Computed values

HISS gives Mo2 Nb1 Ta2 W2 (Amm2, #38) (remark: doubtful: it includes the strain energy of another functional's geometry) an energy of mixing from Ta3W2Mo2 and Nb3W2Mo2 in the Fmmm structure of 0.529 meV/atom.